Simulation summary

When the reaction MoOCl4 → MoOCl4* (with its Mo=O added across a bond of the surface's Si, which opens) on Si-CH3-terminated amorphous SiO2 (4.1 groups per nm²) (1.45 nm² cell, gas at 10 Pa) is calculated with transition-state theory on ωB97M-V//r2SCAN+rVV10 (remark: r2SCAN+rVV10 missed its lab check on sticking probabilities; an unconfirmed saddle; may include the release of crowding strain; one patch of a glass that a learned potential made; the slab may have a lower form; with estimated vibrations), the Arrhenius activation energy at 250 °C, relative to the adsorbed state is 1.58 eV, the log10(k/s⁻¹) from the adsorbed state at 250 °C is -2.5, the log10 kr (reverse reaction, kr in s⁻¹) at 250 °C is 8.5 and the log10 of the site-normalized forward reaction rate in s⁻¹ at 250 °C, treating the reaction as irreversible is -9.8.